First-principles data

At the RPBE//r2SCAN+rVV10 level, the removal of one surface atom as Ir(g) on initially clean Ir(100) after adsorption of 0.9 S atoms per nm² (1.18 nm² cell) (remark: not checked against measurements; an upper bound) shows a removal energy (at the easiest site found, with any ligands taken from the surface) of 7.05 eV.
According to r2SCAN+rVV10//rev-vdW-DF2, SiH₃CH₃(ads) → SiH₂CH₃(ads) + H(ads) on Si-terminated Mo₃Si(110), CH₃-precovered at 7.4 nm⁻² (1.35 nm² cell) (remark: the same calculation in rev-vdW-DF2 missed its lab check on clean surfaces' barriers; the layer rearranges into a higher form than its reference, and a lower one may exist; the layer has a lower arrangement that the search missed) has an activation barrier from the adsorbed reactant of 0.29 eV.
According to rev-vdW-DF2, a 3-atom Ti cluster on bare Si(100), with buckled dimers (p(2×2)) (lowest form found, unreacted with the surface) (remark: the same calculation in r2SCAN+rVV10 missed its lab check; may include a change of the surface itself; an atom lies within the surface; the intact adatom is only metastable; rests on an intact structure that is metastable against reacting with the surface; the flat form isn't level) has a binding energy per atom against isolated adatoms (positive if bound) of -0.20 eV and an energy to detach one atom as an isolated adatom of 0.40 eV.
At the HSE06 level, the complex formed by a S atom occupying a N lattice site and a Zr atom occupying an Al lattice site in AlN (charge 0, spin 1, about C3v symmetry, nucleus: Al with 3 N at 1.85 to 1.87 Å and 1 S at 2.19 Å, 3.77 Å from the atom with the most spin, mean of 3 alike) (remark: the isotropic part lacks core polarization) shows a principal ²⁷Al hyperfine value (smallest in size) of 16.0 MHz, a principal ²⁷Al hyperfine value (middle in size) of 16.1 MHz and a principal ²⁷Al hyperfine value (largest in size) of 20.4 MHz.
At the HSE06 ΔSCF on r2SCAN geometries level, the complex formed by a Mg atom occupying a Hf lattice site and the Cu interstitial in monoclinic HfO₂ (charge -1, atom: O with 2 Hf at 2.02 to 2.11 Å, 1 Mg at 2.10 Å and 1 Cu at 2.16 Å, 2.1 Å from the defect) (remark: such values missed their lab check) shows a core-level O 1s binding-energy shift (relative to the same site in the perfect crystal) of -0.53 eV and a core-level O 1s binding-energy shift (relative to the mean over O's sites in the perfect crystal) of -0.79 eV.
At the rev-vdW-DF2 level, PH3 adsorbed on Si-terminated Mo5Si3(110) (remark: this method missed its lab check on binding energies) shows a harmonic free energy of adsorption at 10 Pa (200 °C) of -0.17 eV, a harmonic free energy of adsorption at 10 Pa (300 °C) of 0.08 eV and a harmonic free energy of adsorption at 10 Pa (400 °C) of 0.32 eV.
At the rev-vdW-DF2//r2SCAN+rVV10 level, the reaction Si2H5* + H* → SiH2* + SiH4(g) (elimination from an adsorbed fragment; the group's SiH3 leaves with the other site's H, and its Si atom bonds to that site) at neighbouring atoms of two dimers in one row (Ge-Si2H5 and Ge-H) on H/Ge(001)-(2×1), H-covered everywhere but the reaction site (2.56 nm² cell) (remark: not checked against measurements; a lower path may exist) shows an activation barrier of 2.19 eV and a reverse barrier (from the adsorbed products) of 1.48 eV.
At the PBE0-D3(BJ)//ωB97X-D3(BJ) level, the reactant complex of the gas-phase protolysis Ti(CH3CH(CH3)O)4 + HI → Ti(CH3CH(CH3)O)3I + CH3CH(CH3)OH (singlet) (remark: not checked against measurements) shows an enthalpy at 298 K relative to the separated reactants of -43.5 kJ/mol.
According to BEEF-vdW on rev-vdW-DF2 geometries, an ordered monolayer of the phosphonic acid C11H26NO3P (R-PO(OH)2 → RPO3H* + ½ H2, R = 11-aminoundecyl) on bare W(110) (4.04 molecules per nm², 2 per cell) (remark: not checked against measurements) has a reaction energy per molecule (from the uncoated surface and the gas, negative if favourable) of -3.02 eV and a work function of the uncoated surface of 5.07 eV.
According to ωB97X-D3(BJ), gaseous Se(NEtMe)2 (name: bis(ethylmethylamido)selenium) has a Se-N distance (center to ligand) of 1.820 Å and a N-Se-N angle of 108 degrees.
At the HSE06//r2SCAN+rVV10 level, bixbyite-type Y₂O₃(111) prefluorinated with 3.1 F/nm² in bridge sites, after uptake of 4.1 HF/nm² (1.94 nm² cell) (remark: a rebuilt layer, which a real surface needn't reach) shows a highest occupied level of the slab's upper half (relative to vacuum) of -6.21 eV and a lowest unoccupied level of the slab's upper half (relative to vacuum) of -1.10 eV.
At the ωB97M-V/C-PCM//B3LYP-D4 level, Ge–H bond oxidation in GeH₂(GeH₃)-H (Ge cluster model) by aqueous ClO⁻ (3 further explicit waters, etchant at 1 mol/L, one-step oxidation) (remark: this method missed its lab check) shows a Gibbs energy of the reactant complex relative to the separated reactants (25 °C) of 42.2 kJ/mol, a Gibbs energy of the transition state relative to the separated reactants (Ge-O forms, H-O forms, Ge-H breaks and O-Cl breaks, 25 °C) of 141.3 kJ/mol and a Gibbs energy of the product complex relative to the separated reactants (25 °C) of -314.9 kJ/mol.
According to DD-r2SCAN, the complex formed by a F atom occupying an O lattice site and a Li atom occupying a Be lattice site in wurtzite BeO (space group P6₃mc) (in its lowest form at each charge) (remark: the pair may not be bound; not checked against measurements) has a relaxation volume (charge -2, Fermi level at the valence band top) of 14.5 Å³, a relaxation volume (charge -2, Fermi level at the conduction band bottom) of -1.8 Å³, a slope of the formation energy with tensile biaxial strain in the (001) plane (charge -2, Fermi level at the valence band top) of -387 meV/%, a slope of the formation energy with tensile strain under uniaxial stress along [100] (charge -2, Fermi level at the valence band top, minimum over orientations) of -169 meV/% and a slope of the formation energy with tensile strain under uniaxial stress along [100] (charge -2, Fermi level at the valence band top, maximum over orientations) of -101 meV/%.
At the r2SCAN+rVV10 level, a Cl atom (bonded to Si, and to Ti of the surface) of intact adsorbed SiH2Cl2 on hydroxyl-covered anatase TiO₂(001) with a terminal OH density of 4.7 × 10¹⁴ cm⁻² (coverage 0.78 per nm²) (remark: the real surface's full reconstruction is left out; partly dissociated, with a bond stretched by over 18%) shows a bond length Cl-Si of 2.51 Å, a bond length Cl-Ti (to the surface) of 2.43 Å and a height above the adsorbate-free surface's top heavy atom of 0.8 Å.
At the HSE06 level, a C atom (bonded to 1 N at 1.53 Å and 3 Si at 1.95 to 1.98 Å; bonded to the added N; 1.4 Å into the 4H-SiC from the interface at the Si face (0001) of 4H-SiC) at a Si dangling bond (backed by three C) with N in place of the Si (charge +1; spin moment 1 μB; 1.2 Å into the 4H-SiC from the interface at the Si face (0001) of 4H-SiC) in a stack of SiO₂ on 4H-SiC(0001) and (000-1) (remark: one small model of the interface) shows an intrinsic-atomic-orbital (IAO) charge of C (ground state) of -0.65 e.
At the r2SCAN with semicore states level, a Zn atom (bonded to 4 O at 1.91 to 2.01 Å) in amorphous indium gallium zinc oxide with an atomic ratio of In:Ga:Zn = 1:3:6 (defect-free, quenched sample 8) (remark: such values missed their lab check; a learned potential made the glass; the sign means little, as η is near 1) shows a quadrupole coupling C_Q of ⁶⁷Zn of -21.5 MHz.
At the ωB97M-V//ωB97X-D3(BJ) level, the gas-phase dissociative ionization e⁻ + MgCp(SiMe3) → MgCp + SiMe3⁺ + 2 e⁻ (remark: not checked against measurements) shows a thermochemical threshold energy at 0 K of 8.64 eV.
According to HSE06, the complex formed by a Nb atom occupying a Zr lattice site and an Y atom occupying a Zr lattice site in baddeleyite (ZrO₂) (in its lowest form at each charge) (remark: not checked against measurements) has a transition level above valence band (+1/0) of 0.36 eV, a pressure coefficient of the transition level's height above the valence band (+1/0) of -4 meV/GPa and a pressure coefficient of the transition level's depth below the conduction band (+1/0) of 0 meV/GPa.
At the HISS level, a regular arsenic-arsenic bond near the interface of Al₂O₃ with the arsenic-terminated (001) face of GaAs (1.0 Å into the GaAs from interface 1, the upper As-terminated (001) face of GaAs against Al2O3, total charge +1, reaction: among the atoms of As-H-As, a step that breaks As-As and As-H and forms As-As and As-H) (remark: one path at one site in one model; not checked against measurements) shows a reaction energy (final less initial state) of -0.30 eV.
According to r2SCAN ΔSCF, a Ca atom occupying a Ga lattice site in GaAs (charge -1, atom: As with 3 Ga at 2.40 Å and 1 Ca at 2.73 Å, 2.7 Å from the defect) (remark: such values missed their lab check; one k-point can split like atoms by about 0.3 eV) has a core-level As 3d binding-energy shift (relative to the perfect crystal) of -0.87 eV, an initial-state part of the As 3d shift (relative to the perfect crystal) of -0.98 eV and a final-state (screening) part of the As 3d shift (relative to the perfect crystal) of 0.11 eV.
At the detailed balance with unit sticking on rev-vdW-DF2 level, AlH2(iPr-amd) adsorbed on Al-terminated Ni2Al3(10-11) (iPr-amd: N,N'-diisopropylacetamidinate) (remark: this method missed its lab check on binding energies) shows a log10 of the desorption rate constant in s⁻¹ (200 °C) of -1.4, a log10 of the desorption rate constant in s⁻¹ (300 °C) of 2.5 and a log10 of the desorption rate constant in s⁻¹ (400 °C) of 5.2.
At the r2SCAN molecular dynamics level, one impact of a neutral 50 eV Ar atom on bare (100) face of Al (incident along the normal, aimed at a point 0.1 Å from the highest Al atom, on a line that passes 0.10 Å from Al at the top and 1.90 Å from Al 2.1 Å below the top, slab at 0 K, at the moment of the greatest force on the projectile) (remark: one trajectory, not a mean) shows a force on the projectile of 82.4 eV/Å, a distance from the projectile to the nearest Al atom of 1.34 Å and a kinetic energy of the projectile of 20.02 eV.
At the r²SCAN level, AlP (F-43m) with O on 1.56% of the P sites (3.8×10²⁰ cm⁻³) (periodic array of neutral dopants, at the undoped r2SCAN lattice, site symmetry 3m, no spin-orbit coupling) (remark: not checked against measurements) shows a share of the conduction band edge on O of 1.2 % and a spin splitting of the conduction band edge (minority minus majority) of -0.068 eV.
According to DD-RSH-CAM, P on Zn's site in MgZn3Se4 (space group P-43m) (an ordered alloy) has a distance from the P atom to its nearest neighbour, Se (charge 0) of 2.41 Å, a displacement of the P atom from the lattice site (charge 0) of 0.63 Å, a distance from the P atom to its nearest neighbour, Se (charge -1) of 2.43 Å, a displacement of the P atom from the lattice site (charge -1) of 0.86 Å, a distance from the P atom to its nearest neighbour, Se (charge -2) of 2.34 Å and a displacement of the P atom from the lattice site (charge -2) of 1.66 Å.
At the RPBE on r2SCAN geometries level, V in solid solution in TaN (space group P-62m) (rich limits set by the pure elements or spontaneous vacancies, ignoring other compounds) (remark: the same calculation in r2SCAN missed its lab check; may not be converged with the cell's size; this route is in doubt) shows an equilibrium activation energy of diffusion by Ta vacancies, from its most stable site (Ta-rich) of 5.93 eV and an equilibrium activation energy of diffusion by Ta vacancies, from its most stable site (N-rich) of 3.96 eV.
According to HSE06, Os on Ge's site in rutile GeO2 (space group P42/mnm) (charge +1, spin 3/2, about D2h symmetry, nucleus: Ge with 6 O at 1.87 to 1.95 Å, 3.48 Å from the atom with the most spin, mean of 4 alike) (remark: the ground state is unsure) has a quadrupole coupling eQVzz/h of ⁷³Ge of 19.5 MHz, a field-gradient asymmetry η of 0.88, a net spin on the atom (in its Voronoi cell) of 0.003 electrons, a net s spin on the atom (in its PAW sphere) of 0.001 electrons, a net p spin on the atom (in its PAW sphere) of 0.002 electrons and a net d spin on the atom (in its PAW sphere) of 0.001 electrons.
At the r2SCAN+rVV10 level, the reaction O-InEt2* + O3 → O-InEt(OOOEt)* (oxidant's insertion; following O-H* + InEt3 → O-InEt2* + C2H6; the grafted In is bonded to one O and one OH of the surface) on hydroxylated α-cristobalite SiO₂(101) with 4.9 single silanols per nm² (1.63 nm² cell) (remark: not checked against measurements; its electronic state is in doubt; one determinant describes ozone poorly) shows a transition-state energy (relative to the separated reactants) of -1.10 eV and a reverse barrier of 2.12 eV.
According to PBE0-D3(BJ) on r2SCAN+rVV10 geometries, one HF molecule in amorphous As2Se3 (at one cell's bottleneck, centred 2.19 Å from the nearest atom of the undisturbed glass, closest contact H to Se 2.60 Å) (remark: not checked against measurements; a learned potential made the glass; the gas only turns or shifts at the saddle; a lower path may be missing) has a barrier to permeation (highest point of the easiest path through the glass, relative to the free gas) of 0.09 eV and a barrier to diffusion (highest point of the easiest path through the glass, relative to the lowest site) of 0.54 eV.
According to HISS + transition-state theory with r2SCAN prefactors, hydrogen interstitial (H_i) in low-density amorphous InGaZnO₄, density 5.24 g/cc (168-atom sample no. 8) (remark: a learned potential made the glass; the activation energy is too high, to judge by measurements) has a log10 of the diffusivity's Arrhenius prefactor in cm²/s (charge +1, 100 to 400 °C) of -1.2.
According to r²SCAN, Si_Ge-doped rutile-type GeO₂ (P42/mnm) at 6.25% Ge-site occupancy (2.2×10^21 cm^-3) (periodic array of neutral dopants, at the undoped r2SCAN lattice, no spin-orbit coupling) (remark: not checked against measurements) has a shift of the valence band edge on doping (aligned at the host's cores) of 0.041 eV, a spectral weight kept by the valence band edge of 99 %, a share of the valence band edge on Si of 0.0 %, a shift of the conduction band edge on doping (aligned at the host's cores) of 0.048 eV, a spectral weight kept by the conduction band edge of 99 % and a share of the conduction band edge on Si of 1.8 %.
According to HSE06-D3(BJ) on r2SCAN+rVV10 geometries, a bilayer of α-In₂Se₃-type In₂S₃ (fourfold side up) on α-In₂Se₃-type In₂S₃ (fourfold side down) sliding from AbBcA BaCcB to AbBcA CbAaC stacking (at +2% biaxial strain, sites lettered from the bottom, anions in capitals) (remark: not checked against measurements) has a change in the electrostatic potential step (vacuum above minus below) of 42.6 mV and a switchable 2D polarization (half the magnitude of the change in the vertical dipole per area) of 0.189 pC/m.
At the binary-encounter-Bethe (BEB) theory on G0W0 levels//ωB97X-D3(BJ) level, gaseous Ir(thd) (name: (2,2,6,6-tetramethyl-3,5-heptanedionato)iridium) (remark: not checked against measurements) shows an electron-impact ionization rate coefficient (Maxwellian electrons, kT = 2 eV) of 3.1e-15 m³/s, an electron-impact ionization rate coefficient (Maxwellian electrons, kT = 3 eV) of 1.6e-14 m³/s, an electron-impact ionization rate coefficient (Maxwellian electrons, kT = 5 eV) of 7.6e-14 m³/s and an electron-impact ionization rate coefficient (Maxwellian electrons, kT = 10 eV) of 3.3e-13 m³/s.